monoclinic Fe2Co2Al7 (C2/m)
functional: HSEsol
N(E) within ~0.4 eV of EF: 0.162 states/eV per atom
spin polarisation in the vicinity of the Fermi level: 11.17 %
largest single-site spin moment (m_max): 2.355 μ_B

TiRuRhZn, film, in (110) orientation,, thickness ≈ 9 Å, Ag substituted for the outermost Rh
functional: PBEsol
mean NN distance: 2.530 Å
height difference Δz between the highest and lowest atoms: 6.915 Å
distance from a substituted site to the nearest host atom in the film: 2.591 Å

trigonal ZrTi3C2Se2 (P3m1)
functional: r2SCAN
formation energy per atom: -1.3 eV per atom

trigonal MgHg2Zn3Te6 (P3m1), Cd_Hg center (site 2 of 2), 1 in every 8 substituted
functional: PBEsol+D3
remark: doubtful: it includes the strain energy of another functional's geometry
energy of substitution: -0.4 eV

(110)-oriented tetragonal Ti2Mo2Ru surface (I4/mmm), 8.7 Å thick
functional: r2SCAN+D3(BJ)-ATM
N(E) within ~0.2 eV of EF: 0.687 states/eV per atom

orthorhombic CoNi3Al4 (Cmmm), Zn_Al center, dopant: Zn, 12.5%
functional: r2SCAN
N(E) within ~0.4 eV of EF: 0.380 states/eV per atom
spin polarisation in the vicinity of the Fermi level: -3.05 %
total spin moment ms of the cell: 2.639 μ_B
largest single-site spin moment (m_max): 1.052 μ_B

LaRuIrP2 (P4/nmm), (100) surface, 4.2 Å film
functional: r2SCAN+SOC
remark: doubtful
N(E) within ~0.2 eV of EF: 0.638 states/eV per atom

orthorhombic Ga3AlSb4 (Amm2)
functional: MACE-MPA-0 (machine-learned potential)
formation energy per atom: -0.2 eV per atom

monoclinic In5GaP2Sb4 (Cm)
functional: r2SCAN
average distance from P to its 4 nearest neighbors: 2.595 Å

Fe3Pt6MnNi2 (C2/m)
functional: r2SCAN
remark: not the ground state
formation energy per atom: -0.3 eV per atom

monoclinic Sr3IrO6 (P21/c), K_Sr center (8-fold site), 1 in every 12 substituted
functional: r2SCAN
remark: not the ground state
total spin moment ms of the cell: 11 μ_B
largest single-site spin moment (m_max): 1.303 μ_B

cubic V3W5 (Im-3m), Hf_V center, 1 in every 12 substituted
functional: PBEsol
N(E) within ~0.4 eV of EF: 0.660 states/eV per atom